Relaxed structures from a DFT study of one H2O molecule in amorphous ZrSiO4

They can include metastable forms, forms that only their symmetry keeps from distorting, and reference structures, such as a clean host or a free molecule. Many lattices were held, and may come from another functional. Learned potentials proposed many of the starting structures, and made any amorphous part.

A cell of the film with one added H2O (2 H, 73 O, 18 Si and 18 Zr atoms), relaxed in r2SCAN+rVV10:
111
Lattice="11.8023 -0.2052 0.0199 -0.2022 11.2894 0.054 0.0179 0.0554 11.0866" pbc="T T T"
Zr 11.654 2.742 0.136
O 4.244 4.388 0.069
O 0.084 8.478 0.077
Si 11.103 9.678 0.068
Zr 6.147 5.524 0.182
O 1.607 6.011 0.336
O 9.696 6.47 0.396
O 3.776 9.173 0.575
Zr 8.091 8.29 0.799
O 9.637 9.541 0.765
O 0.263 10.976 0.794
O 10.107 1.996 1.068
O 1.489 2.085 1.152
Si 8.546 1.638 1.321
O 7.325 6.347 1.588
Si 1.346 0.574 1.723
Si 4.109 4.145 1.66
O 7.842 3.019 1.892
O 0.316 4.288 1.901
Si 1.306 5.632 1.889
O 4.636 2.675 2.008
Si 9.94 6.175 1.963
O 5.196 5.241 2.136
O 2.807 -0.003 2.16
O 11.567 6.373 2.209
O 2.646 4.49 2.262
O 8.323 0.498 2.433
O 6.917 8.664 2.455
Zr 3.776 9.408 2.479
O 9.387 7.557 2.679
O 9.44 4.883 2.771
O 1.996 6.811 2.842
O 5.175 10.8 2.848
O 0.537 0.974 3.125
Zr 4.224 1.231 3.237
Si 8.316 3.801 3.249
Zr 1.239 3.14 3.434
Zr 6.234 6.603 3.376
O 4.545 7.793 3.494
O 11.287 9.681 3.49
Zr 7.222 10.409 3.526
Zr 0.349 8.1 3.56
O 7.028 4.511 3.922
O 2.24 9.109 3.892
O 2.791 2.177 4.109
Si 8.977 7.894 4.28
Si 11.43 11.043 4.337
O 8.916 2.78 4.352
O 8.712 9.452 4.397
O 11.514 2.918 4.646
Zr 3.065 6.822 4.711
O 7.686 7.03 4.678
O 10.331 0.574 4.773
O 5.638 1.885 4.782
O 1.809 4.797 4.77
O 4.817 5.642 4.856
O 10.367 7.422 4.973
Si 10.189 2.157 5.166
O 0.97 7.367 5.243
O 3.884 11.165 5.172
O 6.551 10.849 5.362
Zr 5.689 3.946 5.493
O 0.681 10.984 5.512
Si 5.516 0.475 5.674
Zr 2.331 9.997 5.982
Si 1.393 4.891 6.34
O 3.372 8.18 6.266
O 4.171 3.35 6.609
O 10.121 2.38 6.746
O 11.711 5.111 6.842
O 2.525 6.039 6.769
Zr 11.28 7.522 6.863
O 6.904 4.218 6.992
O 1.618 3.491 7.219
O 10.268 9.241 7.202
O 5.407 0.764 7.258
O 1.266 8.634 7.408
Si 2.487 7.515 7.67
O 2.948 10.702 7.731
Si 3.158 3.239 7.844
O 7.695 6.553 7.907
H 6.248 2.32 8.139
Zr 10.919 3.539 8.152
Si 7.685 4.938 8.228
Si 4.176 0.435 8.328
O 9.151 4.345 8.432
O 6.353 8.934 8.437
O 8.577 11.039 8.547
O 3.394 1.832 8.631
O 10.654 6.867 8.586
Si 9.694 9.857 8.579
O 3.352 4.471 8.837
O 3.702 7.705 8.794
Si 7.49 7.863 8.821
O 1.53 6.711 8.934
O 6.564 2.109 9.032
O 8.841 8.618 9.317
O 11.503 2.102 9.416
H 6.717 2.969 9.502
Zr 7.197 0.065 9.632
O 6.853 4.648 9.617
O 10.887 10.225 9.619
O 4.812 11.003 9.587
Zr 3.128 5.976 10.045
Zr 5.004 8.827 10.113
O 11.413 4.509 10.163
Zr 11.582 6.557 10.233
O 7.004 7.31 10.31
O 7.864 1.233 11.035
O 4.697 6.92 10.955
O 6.749 9.783 10.984

A cell of the film with one added H2O (2 H, 73 O, 18 Si and 18 Zr atoms), relaxed in r2SCAN+rVV10:
111
Lattice="11.8023 -0.2052 0.0199 -0.2022 11.2894 0.054 0.0179 0.0554 11.0866" pbc="T T T"
Zr 11.636 2.717 0.068
O 4.217 4.441 0.067
Si 11.126 9.656 0.089
O 7.069 9.817 0.104
Zr 6.13 5.62 0.173
O 1.629 6.078 0.304
O 9.801 6.406 0.467
O 3.971 9.097 0.674
O 0.309 10.931 0.824
O 10.022 2.041 0.931
O 9.746 9.433 0.864
Zr 8.116 8.263 0.953
Si 8.442 1.717 1.181
O 1.446 2.067 1.169
Si 1.38 0.55 1.746
Si 4.106 4.199 1.659
O 7.343 6.331 1.685
O 7.79 3.079 1.848
O 0.32 4.314 1.788
Si 1.321 5.667 1.858
O 4.632 2.734 2.035
Si 9.981 6.125 2.04
O 5.14 5.341 2.127
O 2.862 0.011 2.16
O 2.627 4.517 2.248
O 8.26 0.527 2.262
O 11.602 6.361 2.308
Zr 3.88 9.41 2.55
O 6.889 8.662 2.581
O 9.412 7.51 2.75
O 9.463 4.836 2.835
O 2.035 6.865 2.804
O 5.205 10.856 2.931
O 0.578 0.945 3.155
Si 8.28 3.781 3.239
Zr 4.234 1.289 3.273
Zr 1.192 3.13 3.339
Zr 6.261 6.596 3.434
Zr 7.27 10.473 3.506
O 4.553 7.78 3.565
Zr 0.388 8.11 3.607
O 11.34 9.681 3.605
O 7.018 4.504 3.948
O 2.285 9.168 3.931
O 2.767 2.224 4.087
O 8.86 2.673 4.275
Si 8.98 7.907 4.331
O 8.742 9.476 4.374
Si 11.522 11.05 4.428
O 11.453 2.935 4.546
O 1.705 4.807 4.662
Zr 3.077 6.712 4.662
O 10.405 0.561 4.844
O 5.663 1.94 4.807
O 7.699 7.047 4.756
O 4.805 5.601 4.86
O 10.368 7.451 5.036
Si 10.159 2.158 5.119
O 4.153 -0.044 5.223
O 0.978 7.372 5.281
O 6.636 10.926 5.364
Zr 5.696 3.942 5.571
O 0.823 11.011 5.573
Si 5.618 0.552 5.725
Zr 2.466 9.95 5.952
Si 1.292 4.811 6.239
O 3.343 8.063 6.191
O 10.037 2.458 6.682
O 4.137 3.427 6.675
O 2.469 5.903 6.711
O 11.652 5.084 6.811
Zr 11.276 7.577 6.886
O 1.527 3.363 7.008
O 6.924 4.264 7.006
O 10.381 9.345 7.201
O 5.576 0.869 7.322
O 1.333 8.675 7.42
Si 2.425 7.382 7.556
Si 3 3.123 7.76
O 3.445 10.348 7.784
O 7.517 6.608 7.98
Zr 10.802 3.571 8.125
Si 4.313 0.42 8.287
Si 7.586 4.979 8.304
O 3.222 1.614 8.36
O 9.084 4.43 8.508
O 8.601 11.117 8.536
O 10.609 6.905 8.584
O 3.696 7.454 8.59
Si 9.699 9.925 8.553
O 6.22 8.962 8.77
O 1.464 6.674 8.86
O 2.962 4.184 8.956
Si 7.425 7.881 8.968
H 1.801 9.552 9.018
O 8.805 8.686 9.169
O 11.439 2.103 9.346
O 6.719 4.685 9.643
O 10.873 10.227 9.656
O 4.871 11.203 9.701
Zr 4.4 8.977 9.83
Zr 7.034 11.17 9.8
O 2.257 9.521 9.887
Zr 3.104 5.858 9.957
O 11.437 4.494 10.105
Zr 11.54 6.503 10.212
O 7.284 7.246 10.468
H 1.594 9.103 10.52
O 4.73 6.976 10.66
O 7.711 1.425 10.874
O 0.213 8.542 11.097

A cell of the film with one added H2O (2 H, 73 O, 18 Si and 18 Zr atoms), relaxed in r2SCAN+rVV10:
111
Lattice="11.8023 -0.2052 0.0199 -0.2022 11.2894 0.054 0.0179 0.0554 11.0866" pbc="T T T"
Zr 11.614 2.715 0.116
O 4.201 4.408 0.09
Si 11.17 9.573 0.148
Zr 6.125 5.514 0.171
O 1.584 5.954 0.34
O 0.142 8.376 0.303
O 9.724 6.415 0.4
O 3.811 9.239 0.544
Zr 8.084 8.296 0.782
O 9.665 9.506 0.758
O 0.277 10.935 0.818
O 9.991 2.013 0.943
O 1.463 2.056 1.076
Si 8.424 1.663 1.213
O 7.316 6.356 1.562
Si 1.341 0.58 1.718
Si 4.089 4.145 1.677
O 7.766 3.023 1.884
O 0.3 4.234 1.903
Si 1.288 5.599 1.902
O 4.603 2.667 2.005
Si 9.931 6.141 1.976
O 2.792 0.002 2.181
O 5.191 5.223 2.156
O 8.253 0.483 2.301
O 2.624 4.471 2.294
O 11.553 6.296 2.28
O 6.914 8.676 2.441
Zr 3.77 9.416 2.462
O 9.39 7.54 2.668
O 9.405 4.852 2.769
O 1.997 6.805 2.818
O 5.16 10.8 2.858
O 0.5 1.001 3.102
Zr 4.214 1.233 3.248
Si 8.278 3.775 3.243
Zr 6.235 6.611 3.359
Zr 1.21 3.149 3.486
O 4.546 7.802 3.467
Zr 0.35 8.095 3.53
O 11.3 9.685 3.49
Zr 7.218 10.433 3.501
O 7.019 4.508 3.946
O 2.251 9.095 3.893
O 2.752 2.152 4.106
O 8.901 2.739 4.323
Si 8.979 7.903 4.265
Si 11.433 11.052 4.329
O 8.709 9.463 4.36
O 11.504 2.901 4.742
Zr 3.065 6.856 4.699
O 7.684 7.044 4.663
O 10.321 0.558 4.782
O 5.616 1.936 4.776
O 1.808 4.785 4.79
O 4.816 5.676 4.864
O 10.37 7.433 4.96
Si 10.153 2.136 5.184
O 0.974 7.347 5.213
O 3.904 11.184 5.185
O 6.579 10.938 5.347
Zr 5.663 3.973 5.511
O 0.703 11.019 5.492
Si 5.525 0.532 5.687
Zr 2.348 10.032 5.994
O 3.39 8.208 6.26
Si 1.408 4.909 6.359
O 4.109 3.387 6.572
O 9.993 2.347 6.773
O 11.71 5.123 6.825
O 2.523 6.073 6.772
Zr 11.316 7.471 6.838
O 6.898 4.181 7.026
O 10.289 9.166 7.208
O 5.367 0.851 7.254
O 1.609 3.538 7.288
O 1.281 8.641 7.38
H 8.58 1.783 7.632
Si 2.518 7.546 7.675
H 7.177 2.496 7.765
O 2.937 10.747 7.752
Si 3.174 3.286 7.867
O 7.655 6.562 7.885
O 7.687 1.717 8.059
Zr 10.916 3.574 8.156
Si 4.178 0.484 8.334
Si 7.66 4.951 8.254
O 9.151 4.385 8.413
O 6.452 9.037 8.432
O 10.712 6.845 8.593
O 3.407 1.886 8.667
Si 9.82 9.701 8.651
O 8.799 10.943 8.717
O 3.421 4.542 8.818
O 3.746 7.737 8.788
Si 7.501 7.87 8.812
O 1.56 6.763 8.959
O 11.442 2.094 9.38
O 8.895 8.5 9.364
Zr 7.272 0.041 9.513
O 6.838 4.694 9.627
O 11.075 9.955 9.642
O 4.872 11.065 9.56
O 11.436 4.493 10.118
Zr 3.135 6.006 10.066
Zr 5.052 8.844 10.124
Zr 11.597 6.542 10.26
O 6.927 7.347 10.284
O 7.676 1.33 10.93
O 4.674 6.95 11.003
O 6.814 9.804 10.961

A cell of the film with one added H2O (2 H, 73 O, 18 Si and 18 Zr atoms), relaxed in r2SCAN+rVV10:
111
Lattice="11.8023 -0.2052 0.0199 -0.2022 11.2894 0.054 0.0179 0.0554 11.0866" pbc="T T T"
O 4.107 4.517 0.046
Zr 11.592 2.783 0.08
Zr 6.159 5.476 0.099
O 1.553 6.175 0.333
O 3.675 9.115 0.473
O 9.947 6.49 0.564
Si 11.155 9.455 0.572
O 0.079 11.111 0.73
O 9.985 2.045 0.925
Zr 8.066 8.11 0.897
O 9.569 9.459 0.889
Si 8.429 1.624 1.135
O 1.404 2.119 1.132
O 0.261 8.591 1.325
Si 4.031 4.21 1.625
O 7.331 6.259 1.617
Si 1.242 0.614 1.694
O 0.319 4.322 1.706
O 7.705 2.97 1.78
O 4.515 2.708 1.899
Si 1.29 5.716 1.89
O 2.701 -0.009 2.058
O 5.137 5.283 2.08
Si 10.023 6.09 2.132
O 8.21 0.441 2.225
O 2.584 4.56 2.274
Zr 3.648 9.36 2.407
O 6.864 8.604 2.47
O 11.589 6.17 2.626
O 9.386 4.754 2.723
O 2.069 6.931 2.758
O 9.391 7.467 2.811
O 5.065 10.759 2.789
O 0.452 1.005 3.109
Zr 4.126 1.244 3.119
Si 8.199 3.729 3.153
Zr 1.156 3.195 3.354
Zr 6.176 6.596 3.361
Zr 0.356 8.242 3.447
Zr 7.127 10.409 3.415
O 4.506 7.844 3.465
O 11.182 9.742 3.686
O 6.957 4.492 3.843
O 2.212 9.228 3.916
O 2.693 2.184 3.989
O 8.782 2.681 4.251
Si 11.64 -0.157 4.371
Si 8.882 7.896 4.371
O 8.558 9.458 4.392
O 11.384 3.002 4.523
O 5.563 1.994 4.604
O 1.772 4.796 4.735
Zr 3.02 6.86 4.669
O 7.584 7.02 4.712
O 4.781 5.679 4.816
O 10.307 0.615 4.853
O 4.067 -0.006 5.076
Si 10.098 2.22 5.1
O 0.94 7.368 5.164
O 10.22 7.501 5.17
O 6.531 11.012 5.298
Zr 5.663 3.976 5.468
O 0.765 11.166 5.545
Si 5.473 0.658 5.578
Zr 2.376 10.096 6.009
O 3.382 8.224 6.209
Si 1.395 4.896 6.312
O 4.117 3.483 6.579
O 10.015 2.459 6.68
O 2.492 6.084 6.736
H 7.353 11.076 6.669
O 11.707 5.125 6.809
Zr 11.344 7.457 6.825
O 6.969 4.13 6.887
O 5.447 1.057 7.126
O 1.617 3.51 7.202
H 8.88 0.424 7.261
O 1.305 8.717 7.33
O 10.601 9.286 7.41
O 8.022 0.016 7.476
Si 2.481 7.574 7.596
O 3.187 10.741 7.758
Si 3.163 3.322 7.853
O 7.744 6.406 7.855
Zr 10.867 3.593 8.115
Si 7.614 4.789 8.221
Si 4.382 0.586 8.278
O 6.297 8.62 8.504
O 3.494 1.921 8.637
O 9.065 4.195 8.571
O 10.567 6.795 8.551
O 3.631 7.81 8.75
O 3.256 4.591 8.825
Si 7.535 7.654 8.84
O 1.477 6.82 8.897
Si 10.136 9.568 8.902
O 8.707 8.763 9.138
O 11.535 2.181 9.334
O 9.587 11.007 9.403
O 5.141 11.137 9.449
O 6.648 4.576 9.512
Zr 7.57 10.916 9.685
Zr 4.855 9.051 9.935
Zr 3.132 6.104 10.037
O 11.419 4.588 10.073
O 11.23 9.009 10.053
Zr 11.556 6.578 10.176
O 7.471 6.998 10.342
O 4.916 6.992 10.682
O 7.795 1.191 10.813
O 6.77 9.543 10.952

A cell of the film with one added H2O (2 H, 73 O, 18 Si and 18 Zr atoms), relaxed in r2SCAN+rVV10:
111
Lattice="11.8023 -0.2052 0.0199 -0.2022 11.2894 0.054 0.0179 0.0554 11.0866" pbc="T T T"
Zr 11.601 2.788 0.125
O 4.264 4.382 0.08
O 0.086 8.508 0.124
Si 11.077 9.695 0.124
Zr 6.14 5.493 0.198
O 1.602 6.06 0.352
O 9.704 6.488 0.408
O 3.777 9.342 0.531
Zr 8.091 8.258 0.839
O 9.595 9.522 0.779
O 9.946 2.075 0.887
O 0.093 11.008 0.95
Si 8.382 1.725 1.141
O 1.475 2.168 1.13
Si 1.498 0.575 1.528
O 7.32 6.336 1.594
Si 4.117 4.1 1.669
O 7.735 3.087 1.829
O 0.311 4.318 1.88
Si 1.31 5.649 1.903
O 4.545 2.59 1.99
Si 9.957 6.171 1.973
O 8.179 0.53 2.209
O 2.653 4.504 2.245
O 5.242 5.139 2.177
O 11.573 6.389 2.245
O 2.837 -0.019 2.318
O 6.917 8.684 2.457
Zr 3.827 9.394 2.506
O 9.444 4.858 2.731
O 9.38 7.542 2.689
O 2.014 6.835 2.84
O 5.181 10.773 2.944
O 0.662 1.012 3.054
Si 8.306 3.787 3.205
Zr 4.219 1.233 3.361
Zr 1.264 3.099 3.357
Zr 6.261 6.568 3.4
O 4.564 7.739 3.441
O 11.39 9.697 3.53
Zr 7.263 10.462 3.478
Zr 0.389 8.111 3.581
O 7.08 4.519 3.966
O 2.346 9.082 3.951
Si 11.787 -0.182 4.232
O 2.842 2.271 4.191
O 8.942 2.704 4.228
Si 8.997 7.931 4.282
O 8.763 9.499 4.321
O 11.537 2.978 4.568
O 10.459 0.598 4.737
O 1.839 4.847 4.743
Zr 3.089 6.803 4.719
O 7.691 7.095 4.696
O 5.692 1.941 4.855
O 4.858 5.661 4.882
O 10.386 7.462 4.983
Si 10.233 2.18 5.091
O 1 7.38 5.267
O 4 11.222 5.307
O 6.682 10.938 5.354
O 0.841 11.057 5.474
Zr 5.727 3.968 5.56
Si 5.657 0.535 5.753
Zr 2.422 9.996 6.004
Si 1.417 4.874 6.312
O 3.429 8.146 6.287
O 10.127 2.457 6.666
O 4.228 3.455 6.74
O -0.055 5.319 6.829
O 2.545 6.015 6.8
Zr 11.326 7.547 6.867
O 6.995 4.261 6.976
O 1.635 3.431 7.115
O 10.334 9.27 7.221
O 5.604 0.802 7.367
O 1.332 8.659 7.412
Si 2.529 7.503 7.679
O 3.114 10.635 7.766
Si 3.118 3.226 7.865
O 7.703 6.58 7.933
Zr 10.902 3.569 8.127
Si 4.285 0.439 8.32
Si 7.681 4.95 8.268
O 9.149 4.36 8.507
O 6.38 9.019 8.488
O 8.62 11.05 8.531
O 3.417 1.792 8.613
O 10.679 6.893 8.581
Si 9.734 9.868 8.592
O 3.77 7.642 8.808
Si 7.496 7.888 8.835
O 3.078 4.363 8.979
O 1.554 6.77 8.962
O 8.852 8.633 9.317
O 11.542 2.155 9.388
Zr 7.202 -0.072 9.603
O 6.785 4.722 9.605
O 10.891 10.238 9.666
O 4.861 11.084 9.655
Zr 3.109 5.96 10.083
Zr 5.019 8.752 10.149
O 11.415 4.556 10.165
Zr 11.59 6.594 10.241
O 6.929 7.36 10.314
H 2.87 1.081 10.502
O 7.655 1.396 10.829
O 2.519 0.3 10.963
O 6.782 9.798 11.016
O 4.653 6.937 11.078
H 3.009 10.881 11.101

A cell of the film with one added H2O (2 H, 73 O, 18 Si and 18 Zr atoms), relaxed in r2SCAN+rVV10:
111
Lattice="11.8023 -0.2052 0.0199 -0.2022 11.2894 0.054 0.0179 0.0554 11.0866" pbc="T T T"
Zr 11.558 2.683 0.067
Zr 6.172 5.352 0.173
O 1.558 6.009 0.294
O 9.669 6.449 0.358
H 4.6 0.754 0.474
O 4.649 3.906 0.507
H 4.742 2.374 0.629
O 3.888 8.992 0.651
O 9.632 9.484 0.732
O 0.252 10.92 0.736
O 9.878 2.022 0.839
Zr 8.086 8.233 0.781
O 4.736 1.48 1.106
Si 8.297 1.701 1.057
O 1.429 2.031 1.061
O 7.31 6.301 1.553
Si 1.317 0.533 1.679
O 7.667 3.111 1.707
O 0.283 4.256 1.825
Si 1.276 5.609 1.85
Si 9.925 6.139 1.924
Si 4.198 4.323 2.024
O 4.936 5.734 2.102
O 8.057 0.551 2.167
O 2.591 4.468 2.206
O 11.548 6.352 2.184
O 2.547 11.213 2.211
O 6.896 8.658 2.418
Zr 3.727 9.415 2.543
O 9.352 7.506 2.645
O 9.442 4.806 2.655
O 1.989 6.787 2.816
O 5.127 10.776 2.914
O 0.425 0.959 3.022
O 4.746 3.292 3.134
Si 8.233 3.809 3.102
Zr 4.275 1.29 3.283
Zr 1.198 3.117 3.385
Zr 6.238 6.708 3.387
Zr 7.194 10.445 3.441
O 11.309 9.644 3.469
Zr 0.343 8.053 3.564
O 4.562 7.936 3.662
O 7.029 4.616 3.813
O 2.631 1.951 4.019
O 2.194 9.072 3.953
O 8.802 2.715 4.16
Si 8.98 7.946 4.233
O 8.758 9.516 4.215
Si 11.385 11.041 4.275
O 11.404 2.935 4.495
O 10.266 0.566 4.685
Zr 3.081 6.837 4.712
O 7.686 7.142 4.71
O 1.842 4.696 4.78
O 4.812 5.692 4.837
O 5.703 1.775 4.897
O 10.365 7.45 4.924
Si 10.088 2.162 5.022
O 0.946 7.239 5.228
O 3.904 11.171 5.242
Zr 5.631 3.903 5.338
O 6.577 10.724 5.344
O 0.644 11.041 5.462
Si 5.586 0.369 5.754
Zr 2.287 10.052 5.965
Si 1.434 4.843 6.348
O 3.326 8.207 6.27
O 10.021 2.425 6.599
O 4.195 3.409 6.634
O 6.883 4.259 6.813
O -0.074 5.242 6.799
O 2.55 6.022 6.79
Zr 11.257 7.444 6.818
O 10.236 9.165 7.155
O 1.682 3.475 7.263
O 1.197 8.651 7.337
O 5.547 0.577 7.389
Si 2.438 7.557 7.617
O 2.942 10.653 7.747
Si 3.213 3.205 7.877
O 7.618 6.544 7.872
Zr 10.802 3.515 8.077
Si 7.571 4.899 8.131
Si 4.193 0.346 8.356
O 9.049 4.316 8.386
O 10.573 6.781 8.52
O 6.343 8.97 8.476
Si 9.677 9.795 8.527
O 8.556 10.97 8.469
O 3.469 1.772 8.608
O 3.598 7.754 8.801
Si 7.456 7.829 8.808
O 1.444 6.723 8.85
O 3.358 4.294 9.061
O 11.389 2.072 9.334
O 8.82 8.566 9.295
O 6.732 4.665 9.511
O 10.858 10.186 9.568
Zr 6.921 11.141 9.566
O 4.738 10.965 9.702
Zr 2.978 5.962 9.943
O 11.392 4.468 10.107
Zr 11.488 6.511 10.178
Zr 4.993 8.636 10.154
O 6.919 7.311 10.302
O 7.593 1.341 10.738
O 4.65 6.648 10.757
O 6.779 9.763 10.975
O 0.08 8.483 11.075
Si 11.106 9.688 11.101

A cell of the film (72 O, 18 Si and 18 Zr atoms), relaxed in r2SCAN+rVV10:
108
Lattice="11.8023 -0.2052 0.0199 -0.2022 11.2894 0.054 0.0179 0.0554 11.0866" pbc="T T T"
Zr 11.626 2.732 0.094
O 4.218 4.451 0.079
Zr 6.156 5.586 0.156
O 1.637 6.067 0.318
O 9.79 6.408 0.455
O 3.699 9.171 0.505
O 9.693 9.487 0.775
O 0.283 10.94 0.812
Zr 8.119 8.251 0.902
O 10.037 2.016 0.994
Si 8.456 1.703 1.22
O 1.443 2.073 1.173
Si 1.342 0.556 1.744
Si 4.111 4.179 1.668
O 7.352 6.327 1.659
O 0.33 4.316 1.82
O 7.799 3.075 1.857
Si 1.325 5.671 1.871
O 4.596 2.694 2.038
Si 9.981 6.137 2.023
O 5.184 5.288 2.127
O 2.813 -0.001 2.173
O 8.2 0.51 2.284
O 2.642 4.528 2.267
O 11.602 6.364 2.3
O 6.901 8.647 2.538
Zr 3.755 9.374 2.453
O 9.418 7.536 2.719
O 9.466 4.853 2.831
O 2.033 6.885 2.801
O 5.111 10.761 2.929
O 0.553 0.959 3.157
Si 8.296 3.79 3.242
Zr 4.21 1.25 3.289
Zr 1.204 3.139 3.362
Zr 6.255 6.607 3.401
O 4.53 7.779 3.47
Zr 7.213 10.435 3.505
Zr 0.372 8.111 3.606
O 11.337 9.69 3.61
O 7.029 4.512 3.943
O 2.288 9.157 3.972
O 2.762 2.197 4.106
O 8.88 2.689 4.282
Si 8.976 7.921 4.302
O 8.724 9.488 4.355
Si 11.516 11.059 4.435
O 11.47 2.946 4.569
O 1.745 4.809 4.687
Zr 3.078 6.761 4.671
O 7.693 7.06 4.722
O 5.653 1.922 4.811
O 10.406 0.571 4.866
O 4.817 5.64 4.859
O 10.361 7.454 5.008
Si 10.172 2.17 5.138
O 4.119 -0.035 5.315
O 0.97 7.341 5.263
O 6.59 10.895 5.363
Zr 5.703 3.955 5.543
O 0.824 11.019 5.575
Si 5.603 0.549 5.751
Zr 2.443 9.961 6.033
O 3.352 8.096 6.23
Si 1.325 4.834 6.262
O 10.058 2.47 6.701
O 4.162 3.428 6.663
O 2.493 5.941 6.729
O 11.673 5.089 6.818
Zr 11.263 7.554 6.873
O 6.954 4.237 6.969
O 1.562 3.395 7.054
O 10.358 9.326 7.165
O 5.58 0.844 7.35
O 1.289 8.654 7.401
Si 2.4 7.412 7.592
Si 3.048 3.163 7.781
O 7.601 6.567 7.932
O 3.41 10.324 7.984
Zr 10.83 3.579 8.151
Si 4.324 0.434 8.342
Si 7.606 4.94 8.278
O 3.264 1.655 8.401
O 9.087 4.377 8.535
Si 9.723 9.924 8.526
O 8.615 11.113 8.511
O 10.609 6.885 8.573
O 3.623 7.584 8.679
O 6.275 8.882 8.673
O 3.058 4.259 8.943
O 1.473 6.649 8.871
Si 7.496 7.83 8.927
O 8.832 8.694 9.181
O 11.446 2.107 9.374
O 6.695 4.67 9.594
O 10.895 10.248 9.614
O 4.944 11.239 9.732
Zr 4.558 9.008 9.804
Zr 7.085 11.174 9.802
Zr 3.123 5.908 9.998
O 11.432 4.502 10.136
Zr 11.563 6.541 10.212
O 7.336 7.185 10.418
O 4.795 7 10.679
O 7.761 1.394 10.896
O 0.153 8.525 11.093
Si 11.146 9.712 11.132
O 6.909 9.769 11.109
